When zinc-blende InP [F-43m] is calculated with DFT-PBE (remark: of the electrons alone, at long wavelengths), the refractive index is 3.44 and the birefringence Δn is 0.000. When it is measured, the refractive index is 3.45 (zincblende, 298 K).
When Li2TiGeO5 [P4/nmm, No. 129] is calculated with HSEsol (remark: of the electrons alone, at long wavelengths), the refractive index is 1.83 and the birefringence Δn is 0.0521.